{"compound": "L10 PtZn", "space_group": "P4/mmm", "method": "r2SCAN", "D_calc [g/cc]": 15.29, "decomposition energy (negative if stable) [meV per atom]": -79, "cohesive energy per atom [eV per atom]": 4.21, "total DOS at the Fermi energy [per eV per atom]": 0.21}
{"compound": "Ni2PtSn4", "space_group": "C2/m", "method": "r2SCAN+rVV10", "D_calc [g/cc]": 10.07, "decomposition energy (negative if stable) [meV per atom]": -4, "cohesive energy per atom [eV per atom]": 4.59, "total DOS at the Fermi energy [per eV per atom]": 0.36}
{"compound": "BaBiBS4", "space_group": "C2/m", "method": "r2SCAN+rVV10", "D_calc [g/cc]": 4.67, "decomposition energy (negative if stable) [meV per atom]": 1, "cohesive energy per atom [eV per atom]": 4.46}
{"compound": "YPt2Au3", "space_group": "Imm2", "method": "r2SCAN", "D_calc [g/cc]": 15.95, "decomposition energy (negative if stable) [meV per atom]": 7, "cohesive energy per atom [eV per atom]": 4.94, "total DOS at the Fermi energy [per eV per atom]": 0.26}
{"compound": "CaPb", "space_group": "P4/mmm", "system": "no spin", "method": "r2SCAN+rVV10", "D_calc [g/cc]": 7.11, "cohesive energy per atom [eV per atom]": 3.32, "total DOS at the Fermi energy [per eV per atom]": 0.322}
{"compound": "Cu13Ge2", "space_group": "P-1", "method": "r2SCAN", "D_calc [g/cc]": 8.99, "decomposition energy (negative if stable) [meV per atom]": 23, "cohesive energy per atom [eV per atom]": 3.87, "total DOS at the Fermi energy [per eV per atom]": 0.26}
{"compound": "Nb5Ga4", "space_group": "P63/mcm", "method": "LDA", "D_calc [g/cc]": 8.65, "decomposition energy (negative if stable) [meV per atom]": 10, "total DOS at the Fermi energy [per eV per atom]": 0.46}
{"compound": "Ag8Hg3AuGe4Te8S8", "space_group": "P1", "method": "r2SCAN+rVV10", "D_calc [g/cc]": 6.40, "decomposition energy (negative if stable) [meV per atom]": 68, "cohesive energy per atom [eV per atom]": 3.03, "total DOS at the Fermi energy [per eV per atom]": 0.23}
{"compound": "CsCdP", "space_group": "P4/nmm", "method": "r2SCAN", "D_calc [g/cc]": 5.10, "decomposition energy (negative if stable) [meV per atom]": -59, "cohesive energy per atom [eV per atom]": 2.19}
{"compound": "Ba2V5O9", "space_group": "P4/mmm", "method": "r2SCAN", "D_calc [g/cc]": 6.12, "decomposition energy (negative if stable) [meV per atom]": 40, "cohesive energy per atom [eV per atom]": 6.03, "total DOS at the Fermi energy [per eV per atom]": 0.32}
{"compound": "ZnInGeAs3", "space_group": "Cm", "method": "r2SCAN+rVV10", "D_calc [g/cc]": 5.47, "decomposition energy (negative if stable) [meV per atom]": 26, "cohesive energy per atom [eV per atom]": 3.17, "total DOS at the Fermi energy [per eV per atom]": 0.00}
{"compound": "Al2MoO6", "space_group": "P42/mnm", "method": "r2SCAN", "D_calc [g/cc]": 4.73, "decomposition energy (negative if stable) [meV per atom]": 60, "cohesive energy per atom [eV per atom]": 6.03}